compound & case & theory & remark & result \\
\hline
loss of the CH$_3$C(O)CHC(CH$_2$)O ligand from Rh(CH$_3$C(O)CHC(CH$_2$)O)* to the Rh(211) surface, leaving Rh* & - & harmonic transition-state theory on optB88-vdW//rev-vdW-DF2 & the same calculation in rev-vdW-DF2 missed its lab check on barriers; the barrier may be far too high, as the path may not begin at the reactant's lowest pose & log10 of the forward rate coefficient in s⁻¹ at 200 °C 2.1; log10 of the forward rate coefficient in s⁻¹ at 300 °C 4.0; log10 of the forward rate coefficient in s⁻¹ at 400 °C 5.4; log10 of the reverse rate constant in s⁻¹ at 300 °C, per site at unit coverages 7.1 \\
adsorbate-free W (110) facet & O atom (in OH; bonded to H, and to 2 W of the surface) of reacted MeSO3H (split into CH3O2S (on W) and OH (on W)), coverage 0.88 per nm² & r2SCAN on r2SCAN+rVV10 geometries & other products may be lower & Bader atomic charge q(O) in the electronic ground state -1.27 e; final-state partial charge on O from Bader analysis, including the charge of the core hole -0.89 e; Bader electrons gained by the adsorbate upon core-hole creation (overestimates the charge transfer) 0.54 \\
the gas-phase dissociative electron attachment e⁻ + GaCl2(OH2) → GaCl(OH2) + Cl⁻ & - & B2GP-PLYP-D3(BJ)//ωB97X-D3(BJ) & not checked against measurements & 0 K thermochemical threshold energy -1.22 eV \\
amorphous SiO2 with 4.1 OH per nm² & reaction Mo(C6H6)2 → Mo(C6H6)* + C6H6, 1.45 nm² cell & HSE06-D3(BJ)//r2SCAN+rVV10 & r2SCAN+rVV10 missed its lab check on barriers; a lower path may exist; one patch of a glass that a learned potential made; the products lie above the transition state; the slab has a lower form & energy barrier with respect to the adsorbed state 1.80 eV \\